DFT results

[harmonic transition-state theory on RPBE//rev-vdW-DF2] scission of surface-bound Mo(CO)5 into surface-bound Mo(CO)4 and CO on Mo(321) (remark: the barrier may be too low, as DFT didn't follow the whole path): log10 of the forward rate constant in s⁻¹ (200 °C) = 13.0, log10 of the forward rate constant in s⁻¹ (300 °C) = 13.1, log10 of the forward rate constant in s⁻¹ (400 °C) = 13.1, log10 of the backward rate constant in s⁻¹ (300 °C, per site at unit coverages) = 3.6
[harmonic transition-state theory on RPBE//rev-vdW-DF2] the reaction CH2CHC* → CH2* + CHC* on Si-terminated PtSi(011) (axes b < a < c): log10 of the forward rate constant in s⁻¹ (200 °C) = -0.2, log10 of the forward rate constant in s⁻¹ (300 °C) = 2.4, log10 of the forward rate constant in s⁻¹ (400 °C) = 4.2, log10 of the backward rate constant in s⁻¹ (300 °C, per site at unit coverages) = 5.7
[harmonic transition-state theory on optB88-vdW//rev-vdW-DF2] the reaction Ti(CH3)Cl3* + H* → TiCl3* + CH4* on N/Ti-terminated TiN(100) (remark: the same calculation in rev-vdW-DF2 missed its lab check on barriers): log10 of the forward rate constant in s⁻¹ (200 °C, per site at unit coverages) = 7.1, log10 of the forward rate constant in s⁻¹ (300 °C, per site at unit coverages) = 8.2, log10 of the forward rate constant in s⁻¹ (400 °C, per site at unit coverages) = 8.9, log10 of the backward rate constant in s⁻¹ (300 °C, per site at unit coverages) = 6.7
[harmonic transition-state theory on optB88-vdW//rev-vdW-DF2] decomposition of adsorbed Rh(CH2CHCH2)(CO) to adsorbed Rh(CO) and adsorbed CH2CHCH2 on Al/Rh-terminated RhAl(110) (remark: the same calculation in rev-vdW-DF2 missed its lab check on barriers; close to its periodic image, so may depend on the cell's size): log10 of the forward rate constant in s⁻¹ (200 °C) = 1.7, log10 of the forward rate constant in s⁻¹ (300 °C) = 3.6, log10 of the forward rate constant in s⁻¹ (400 °C) = 4.9, log10 of the backward rate constant in s⁻¹ (300 °C, per site at unit coverages) = 7.3
[harmonic transition-state theory on optB88-vdW//rev-vdW-DF2] reaction between adsorbed Rh(CH2CHCH2)3 and one hydrogen adatom giving surface-bound Rh(CH2CHCH2)2 and CH3CHCH2 on the Si-terminated (011) face of MnP-structured RhSi (axes chosen so that b < a < c) (remark: the same calculation in rev-vdW-DF2 missed its lab check on barriers; the saddle is only one stage's, and another may be higher; the barrier may be too low, as DFT didn't follow the whole path; DFT didn't follow the whole path): log10 of the forward rate constant in s⁻¹ (200 °C, per site at unit coverages) = 2.2, log10 of the forward rate constant in s⁻¹ (300 °C, per site at unit coverages) = 4.2, log10 of the forward rate constant in s⁻¹ (400 °C, per site at unit coverages) = 5.6, log10 of the backward rate constant in s⁻¹ (300 °C, per site at unit coverages) = -13.3
[harmonic transition-state theory on optB88-vdW//rev-vdW-DF2] reaction Rh(cod)(Cp)* → Rh(cod)* + (Cp)* on Rh(111), cod: 1,5-cyclooctadiene (remark: the same calculation in rev-vdW-DF2 missed its lab check on barriers; the path may rise further; only an estimate, as no saddle converged): log10 of the forward rate constant in s⁻¹ (200 °C) = 8.6, log10 of the forward rate constant in s⁻¹ (300 °C) = 9.3, log10 of the forward rate constant in s⁻¹ (400 °C) = 9.8, log10 of the backward rate constant in s⁻¹ (300 °C, per site at unit coverages) = -9.2, log10 of the reaction probability per collision from the gas (300 °C) = 0.0
[harmonic transition-state theory on rev-vdW-DF2] reaction Co(iPr-amd)2* → Co(CH3CH(CH2)NC(CH3)NCH(CH3)CH3)(iPr-amd)* + H* on Co(0001), iPr-amd: N,N'-diisopropylacetamidinate (remark: this method missed its lab check on barriers): log10 of the forward rate constant in s⁻¹ (200 °C) = 2.9, log10 of the forward rate constant in s⁻¹ (300 °C) = 4.3, log10 of the forward rate constant in s⁻¹ (400 °C) = 5.2, log10 of the backward rate constant in s⁻¹ (300 °C, per site at unit coverages) = 0.0, log10 of the reaction probability per collision from the gas (300 °C) = 0.0
[harmonic transition-state theory on rev-vdW-DF2] *Al(CH3)2Cl + *TaF5 → *Al(CH3)2ClF + *TaF4 on Al-terminated Al3Ta(110) (remark: this method missed its lab check on barriers; further bonds break past the saddle): log10 of the forward rate constant in s⁻¹ (200 °C, per site at unit coverages) = 9.6, log10 of the forward rate constant in s⁻¹ (300 °C, per site at unit coverages) = 10.1, log10 of the forward rate constant in s⁻¹ (400 °C, per site at unit coverages) = 10.5, log10 of the backward rate constant in s⁻¹ (300 °C, per site at unit coverages) = 5.3
[harmonic transition-state theory on optB88-vdW//rev-vdW-DF2] decomposition of chemisorbed or physisorbed CH3OH to surface-bound CH2OH and H on Al/Ni-terminated NiAl(110) (remark: the same calculation in rev-vdW-DF2 missed its lab check on barriers): log10 of the forward rate constant in s⁻¹ (200 °C) = -2.6, log10 of the forward rate constant in s⁻¹ (300 °C) = -0.1, log10 of the forward rate constant in s⁻¹ (400 °C) = 1.6, log10 of the backward rate constant in s⁻¹ (300 °C, per site at unit coverages) = 5.1, log10 of the reaction probability per collision from the gas (300 °C) = -9.9
[harmonic transition-state theory on r²SCAN+rVV10//rev-vdW-DF2] reaction Ta(Cp)* → Ta* + (Cp)* on N-terminated ε-TaN(10-11) (remark: the same calculation in rev-vdW-DF2 missed its lab check on barriers; the saddle has no imaginary mode on a rigid slab): log10 of the forward rate constant in s⁻¹ (200 °C) = -20.4, log10 of the forward rate constant in s⁻¹ (300 °C) = -14.8, log10 of the forward rate constant in s⁻¹ (400 °C) = -10.8, log10 of the backward rate constant in s⁻¹ (300 °C, per site at unit coverages) = -2.6
[harmonic transition-state theory on rev-vdW-DF2] dissociation of adsorbed CH3O into CH3* and O* on Si-terminated t-MoSi2(112) (tetragonal) (remark: this method missed its lab check on barriers): log10 of the forward rate constant in s⁻¹ (200 °C) = -6.3, log10 of the forward rate constant in s⁻¹ (300 °C) = -2.8, log10 of the forward rate constant in s⁻¹ (400 °C) = -0.2, log10 of the backward rate constant in s⁻¹ (300 °C, per site at unit coverages) = -11.0
[harmonic transition-state theory on r²SCAN+rVV10//rev-vdW-DF2] decomposition of chemisorbed or physisorbed CH3N(CH)CCH2 to surface-bound CH3N(CH)CCH and H on Al/Co-terminated CoAl(110) (remark: the same calculation in rev-vdW-DF2 missed its lab check on barriers; the slab's lower magnetic state isn't used): log10 of the forward rate constant in s⁻¹ (200 °C) = 10.9, log10 of the forward rate constant in s⁻¹ (300 °C) = 11.3, log10 of the forward rate constant in s⁻¹ (400 °C) = 11.6, log10 of the backward rate constant in s⁻¹ (300 °C, per site at unit coverages) = 2.7
[harmonic transition-state theory on optB88-vdW//rev-vdW-DF2] reaction Ru(CH3C(CH2)CC(CH2)CH3)(EtCp)* → Ru(EtCp)* + CH3C(CH2)CC(CH2)CH3* on Ru(10-11) (remark: the same calculation in rev-vdW-DF2 missed its lab check on barriers): log10 of the forward rate constant in s⁻¹ (200 °C) = 10.8, log10 of the forward rate constant in s⁻¹ (300 °C) = 11.2, log10 of the forward rate constant in s⁻¹ (400 °C) = 11.5, log10 of the backward rate constant in s⁻¹ (300 °C, per site at unit coverages) = 3.5
[harmonic transition-state theory on RPBE//rev-vdW-DF2] decomposition of chemisorbed or physisorbed CH3NH to surface-bound CH3N and H on Co/Si-terminated CoSi2(110): log10 of the forward rate constant in s⁻¹ (200 °C) = 3.3, log10 of the forward rate constant in s⁻¹ (300 °C) = 5.0, log10 of the forward rate constant in s⁻¹ (400 °C) = 6.3, log10 of the backward rate constant in s⁻¹ (300 °C, per site at unit coverages) = 4.1
[harmonic transition-state theory on r²SCAN+rVV10//rev-vdW-DF2] metal–ligand bond scission on Ir(211) (Ir(cyclo[C(CH2)CHCHCHCH])(cod)* → Ir(cod)* + cyclo[C(CH2)CHCHCHCH]*), cod: 1,5-cyclooctadiene (remark: the same calculation in rev-vdW-DF2 missed its lab check on barriers): log10 of the forward rate constant in s⁻¹ (200 °C) = 9.0, log10 of the forward rate constant in s⁻¹ (300 °C) = 9.8, log10 of the forward rate constant in s⁻¹ (400 °C) = 10.3, log10 of the backward rate constant in s⁻¹ (300 °C, per site at unit coverages) = -1.0
[harmonic transition-state theory on RPBE//rev-vdW-DF2] fragmentation of adsorbed SiH3SiH2SiH2 into SiH2SiH2 and SiH3 adspecies on Si-terminated Mo3Si(110) (remark: an adsorbate has partly split): log10 of the forward rate constant in s⁻¹ (200 °C) = 9.6, log10 of the forward rate constant in s⁻¹ (300 °C) = 10.2, log10 of the forward rate constant in s⁻¹ (400 °C) = 10.5
[harmonic transition-state theory on optB88-vdW//rev-vdW-DF2] decomposition of adsorbed CHCHC to adsorbed C2H2 and adsorbed atomic carbon on the Pt(111) surface (remark: the same calculation in rev-vdW-DF2 missed its lab check on barriers): log10 of the forward rate constant in s⁻¹ (200 °C) = 0.2, log10 of the forward rate constant in s⁻¹ (300 °C) = 2.5, log10 of the forward rate constant in s⁻¹ (400 °C) = 4.1, log10 of the backward rate constant in s⁻¹ (300 °C, per site at unit coverages) = 1.4
[harmonic transition-state theory on r²SCAN+rVV10//rev-vdW-DF2] loss of one I atom from adsorbed SiI2CH3 to the surface, forming SiICH3* and I*, on Si-terminated TaSi2(10-12) (remark: the same calculation in rev-vdW-DF2 missed its lab check on barriers): log10 of the forward rate constant in s⁻¹ (200 °C) = 11.6, log10 of the forward rate constant in s⁻¹ (300 °C) = 11.8, log10 of the forward rate constant in s⁻¹ (400 °C) = 11.9
[harmonic transition-state theory on r²SCAN+rVV10//rev-vdW-DF2] reaction Hf(N(CH3)2)4(NH)* → Hf(N(CH3)2)4* + NH* on Hf/N-terminated HfN(100) (remark: the same calculation in rev-vdW-DF2 missed its lab check on barriers; the program warned about an electronic state): log10 of the forward rate constant in s⁻¹ (200 °C) = -9.2, log10 of the forward rate constant in s⁻¹ (300 °C) = -5.3, log10 of the forward rate constant in s⁻¹ (400 °C) = -2.5, log10 of the backward rate constant in s⁻¹ (300 °C, per site at unit coverages) = 11.0
[harmonic transition-state theory on rev-vdW-DF2] dissociation of adsorbed Cu(P(CH3)3)(acac) into Cu(acac)* and P(CH3)3* on Cu(111), acac: acetylacetonate (remark: this method missed its lab check on barriers): log10 of the forward rate constant in s⁻¹ (200 °C) = 8.0, log10 of the forward rate constant in s⁻¹ (300 °C) = 8.7, log10 of the forward rate constant in s⁻¹ (400 °C) = 9.2, log10 of the backward rate constant in s⁻¹ (300 °C, per site at unit coverages) = 8.3, log10 of the reaction probability per collision from the gas (300 °C) = 0.0
[harmonic transition-state theory on RPBE//rev-vdW-DF2] reaction TiI* → Ti* + I* on Si-terminated C54-TiSi2(111) precovered with 8.8 Si per nm², 1.36 nm² cell (remark: no saddle was found on the path): log10 of the forward rate constant in s⁻¹ (200 °C) = 3.0, log10 of the forward rate constant in s⁻¹ (300 °C) = 4.8, log10 of the forward rate constant in s⁻¹ (400 °C) = 6.1, log10 of the backward rate constant in s⁻¹ (300 °C, per site at unit coverages) = 11.5
[harmonic transition-state theory on rev-vdW-DF2] the reaction CCCC(C)O* → CCCCC* + O* on Al-terminated θ-CuAl2(001) (remark: this method missed its lab check on barriers; the surface itself rearranges): log10 of the forward rate constant in s⁻¹ (200 °C) = 6.4, log10 of the forward rate constant in s⁻¹ (300 °C) = 7.6, log10 of the forward rate constant in s⁻¹ (400 °C) = 8.5, log10 of the backward rate constant in s⁻¹ (300 °C, per site at unit coverages) = -5.7
[harmonic transition-state theory on optB88-vdW//rev-vdW-DF2] the reaction NHNH* → NHN* + H* on Ni(111) (remark: the same calculation in rev-vdW-DF2 missed its lab check on barriers): log10 of the forward rate constant in s⁻¹ (200 °C) = 4.0, log10 of the forward rate constant in s⁻¹ (300 °C) = 5.7, log10 of the forward rate constant in s⁻¹ (400 °C) = 6.9, log10 of the backward rate constant in s⁻¹ (300 °C, per site at unit coverages) = 2.0, log10 of the reaction probability per collision from the gas (300 °C) = 0.0
[harmonic transition-state theory on optB88-vdW//rev-vdW-DF2] the reaction CH2OH* → CHOH* + H* on Ni/Si-terminated NiSi(010) (axes b < a < c) (remark: the same calculation in rev-vdW-DF2 missed its lab check on barriers): log10 of the forward rate constant in s⁻¹ (200 °C) = 1.7, log10 of the forward rate constant in s⁻¹ (300 °C) = 3.8, log10 of the forward rate constant in s⁻¹ (400 °C) = 5.3, log10 of the backward rate constant in s⁻¹ (300 °C, per site at unit coverages) = 5.0
[harmonic transition-state theory on r²SCAN+rVV10//rev-vdW-DF2] reaction NiCp2* → Ni(cyclo[CCHCHCHCH])(Cp)* + H* on Si-terminated NiSi2(111) (remark: the same calculation in rev-vdW-DF2 missed its lab check on barriers): log10 of the forward rate constant in s⁻¹ (200 °C) = 5.7, log10 of the forward rate constant in s⁻¹ (300 °C) = 7.2, log10 of the forward rate constant in s⁻¹ (400 °C) = 8.3, log10 of the backward rate constant in s⁻¹ (300 °C, per site at unit coverages) = -4.0, log10 of the reaction probability per collision from the gas (300 °C) = -3.0
[harmonic transition-state theory on rev-vdW-DF2] decomposition of chemisorbed or physisorbed SiClF to surface-bound SiCl and F on Co/Si-terminated CoSi(100) (remark: this method missed its lab check on barriers): log10 of the forward rate constant in s⁻¹ (200 °C) = 5.9, log10 of the forward rate constant in s⁻¹ (300 °C) = 7.2, log10 of the forward rate constant in s⁻¹ (400 °C) = 8.0, log10 of the backward rate constant in s⁻¹ (300 °C, per site at unit coverages) = 8.8
[harmonic transition-state theory on r²SCAN+rVV10//rev-vdW-DF2] decomposition of chemisorbed or physisorbed CH3C(O)CHCCH2 to surface-bound CH3CCHCCH2 and O on Al/Sc-terminated Al3Sc(111) (remark: the same calculation in rev-vdW-DF2 missed its lab check on barriers): log10 of the forward rate constant in s⁻¹ (200 °C) = 5.3, log10 of the forward rate constant in s⁻¹ (300 °C) = 6.5, log10 of the forward rate constant in s⁻¹ (400 °C) = 7.3, log10 of the backward rate constant in s⁻¹ (300 °C, per site at unit coverages) = -6.6, log10 of the reaction probability per collision from the gas (300 °C) = 0.0
[harmonic transition-state theory on r²SCAN+rVV10//rev-vdW-DF2] reaction Ti(CH3)(Cp)* → Ti(CH3)* + (Cp)* on Al-terminated Al3Ti(110) (remark: the same calculation in rev-vdW-DF2 missed its lab check on barriers; the saddle has no imaginary mode on a rigid slab; a much lower path may exist; DFT didn't follow the whole path): log10 of the forward rate constant in s⁻¹ (200 °C) = -5.8, log10 of the forward rate constant in s⁻¹ (300 °C) = -2.2, log10 of the forward rate constant in s⁻¹ (400 °C) = 0.3, log10 of the backward rate constant in s⁻¹ (300 °C, per site at unit coverages) = 7.7
[harmonic transition-state theory on rev-vdW-DF2] the reaction SiICH2CHCH2* → SiCH2CHCH2* + I* on Si-terminated IrSi(011) (axes b < a < c) (remark: this method missed its lab check on barriers): log10 of the forward rate constant in s⁻¹ (200 °C) = 7.4, log10 of the forward rate constant in s⁻¹ (300 °C) = 8.3, log10 of the forward rate constant in s⁻¹ (400 °C) = 9.0, log10 of the backward rate constant in s⁻¹ (300 °C, per site at unit coverages) = 9.0
[harmonic transition-state theory on rev-vdW-DF2] reaction Ti(Cp)* → Ti(cyclo[CCHCHCHCH])* + H* on Al-terminated γ-TiAl(110) (remark: this method missed its lab check on barriers): log10 of the forward rate constant in s⁻¹ (200 °C) = -3.5, log10 of the forward rate constant in s⁻¹ (300 °C) = -0.7, log10 of the forward rate constant in s⁻¹ (400 °C) = 1.2, log10 of the backward rate constant in s⁻¹ (300 °C, per site at unit coverages) = 1.5
[harmonic transition-state theory on rev-vdW-DF2] decomposition of adsorbed Ir(C2H5)F5 to adsorbed IrF5 and adsorbed C2H5 on Al/Ir-terminated IrAl(110) (remark: this method missed its lab check on barriers; only an estimate, as no saddle converged): log10 of the forward rate constant in s⁻¹ (200 °C) = 6.4, log10 of the forward rate constant in s⁻¹ (300 °C) = 7.8, log10 of the forward rate constant in s⁻¹ (400 °C) = 8.7, log10 of the backward rate constant in s⁻¹ (300 °C, per site at unit coverages) = -2.1
[harmonic transition-state theory on RPBE//rev-vdW-DF2] surface reaction NH2N(ads) → NHN(ads) + H(ads) on the Mo/N-terminated (001) plane of β-Mo2N: log10 of the forward rate constant in s⁻¹ (200 °C) = 5.6, log10 of the forward rate constant in s⁻¹ (300 °C) = 6.9, log10 of the forward rate constant in s⁻¹ (400 °C) = 7.8, log10 of the backward rate constant in s⁻¹ (300 °C, per site at unit coverages) = 0.1